Formula  Case  Method  Q$_{Bader}$(Be), mean [e]  Q$_{Bader}$(Hf), mean [e]  Q$_{Bader}$(O), mean [e]
P21/c HfO$_2$ with 6.25% of the cations replaced by Be, charge-balanced by O vacancies at 3.12% site concentration  stress-free, one quasi-random Hf30Be2O62 cell  r2SCAN+rVV10  1.76  2.72  -1.37